DFT results

crystal; space group; system; method; remark; specific surface energy [J/m²]
AgAs2; P21/c; (001) surface, 11.6 Å film; sX-LDA; doubtful: it includes the strain energy of another functional's geometry; 0.95
(11-20)-oriented Cs1 S2 Yb1 surface; R-3m; slab thickness = 5.9 Å; SCAN+rVV10; doubtful: it includes the strain energy of another functional's geometry; 0.76
(101)-oriented B1 Mo4 Si1 surface; P4/mcc; slab thickness = 3.7 Å; DFT (PBEsol); -; 2.78
(110)-oriented Ca1 S3 Sn2 surface; I4/mmm; slab thickness = 5.7 Å; DFT (PBEsol); -; 0.21
(11-20)-oriented Hg1 Mg2 Te4 Zn1 surface; P3m1; slab thickness = 4.5 Å; DFT (PBEsol); -; 0.24
Zr2Ti3Si4; P21/c; (010) surface, 6.8 Å film; r2SCAN+SOC; doubtful: it includes the strain energy of another functional's geometry; 2.47
Cr3Fe3GeAs2; P-62m; (10-10) surface, 20.4 Å film; HISS; doubtful: it includes the strain energy of another functional's geometry; -0.20
CdSiPAs; Cc; (010) surface, 4.1 Å film; PBEsol+D3; doubtful: it includes the strain energy of another functional's geometry; 0.77
(0001)-oriented Al2 Pd3 Zn2 surface; R-3m; slab thickness = 20.4 Å; r2SCAN+rVV10; doubtful: it includes the strain energy of another functional's geometry; 1.46
(11-20)-oriented Ga1 Rh1 Sr2 surface; R3m; slab thickness = 6.4 Å; HSE06 hybrid DFT; doubtful: it includes the strain energy of another functional's geometry; 0.68
(010)-oriented La2 Ni1 Sn4 surface; Amm2; slab thickness = 11.3 Å; HSE06 hybrid DFT; doubtful: it includes the strain energy of another functional's geometry; 1.14
(11-20)-oriented Cu2 Ga2 Mg1 Sr1 surface; P-3m1; slab thickness = 6.4 Å; r2SCAN meta-GGA; -; 1.05
(001)-oriented Co2 Fe1 surface; C2/m; slab thickness = 15.8 Å; DFT (PBEsol); -; 3.02
(010)-oriented Ga2 In2 S1 Te5 surface; Cm; slab thickness = 6.2 Å; PET-OMat-S (machine-learned potential); doubtful: the cells may differ in a second way, such as a distortion that only some of them made, so their differences needn't come from the stated change; 0.25
(010)-oriented F8 Ga2 Ti1 surface; C2/m; slab thickness = 6.9 Å; HSE06 hybrid DFT; -; 0.18
Rh8Cu; I4/mmm; (110) surface, 16.9 Å film; SevenNet-l3i5 (machine-learned potential); -; 1.96
(101)-oriented Al4 Ga1 Y5 surface; P4/mmm; slab thickness = 10.5 Å; MACE-MPA-0 (machine-learned potential); -; 1.28
(100)-oriented Cd2 S5 Zn3 surface; C2; slab thickness = 13.2 Å; PBEsol+D3(BJ); doubtful: it includes the strain energy of another functional's geometry; 1.22
(100)-oriented Br1 Cl5 Cs2 Os1 surface; I4mm; slab thickness = 10.9 Å; r2SCAN meta-GGA; doubtful: the reference from which the result counts may be unsound; 0.10
NbRuRhAl; P4mm; (110) surface, 6.3 Å film; HSE06 hybrid DFT; doubtful: it includes the strain energy of another functional's geometry; 2.20
(001)-oriented Cu1 Hf1 Si4 Zr1 surface; Cmcm; slab thickness = 7.3 Å; MACE-MPA-0 (machine-learned potential); -; 1.83
MgHfPtZn; F-43m; (110) surface, 4.5 Å film; DFT (PBEsol); -; 1.52
(11-20)-oriented Hg1 Mg2 Se5 Zn2 surface; R3m; slab thickness = 8.3 Å; DFT (PBEsol); -; 0.36
Pd5Sn; C2/m; (100) surface, 8.3 Å film; HSE06 hybrid DFT; doubtful: it includes the strain energy of another functional's geometry; 1.44